## SiPh(OMe)3 adsorbed on Si(100)-(2×1), with one Cl on each dimer atom, coverage 0.42 per nm², intact
r²SCAN+rVV10 results
closest nonbonded contact between adsorbate O and surface Cl: 3.15 angstrom